First-principles data

When SrTeSO6 (R3, rhombohedral) is calculated with LDA (remark: doubtful: the cell and its end members may not have kept one structure), the ΔE_mix vs. R3 SrS2O6 and R3 SrTe2O6 is 270.5 meV per atom.